First-principles data

copper sesquioxide (Cu2O3) (Fdd2, No. 43) by DFT-r2SCAN → net moment 0.0 μB/atom
HfNb2C2 (P-3m1, No. 164) by DFT-r2SCAN → energy of formation -0.7 eV/atom
La2Zn2O5 (Ima2, No. 46) by DFT-r2SCAN → shear modulus 50 GPa, Young's modulus 133 GPa
Ca7La16BeSn8O48 (P1, No. 1) by DFT-HSE06 → density 6.19 g/cm³, energy above competing phases 27 meV/atom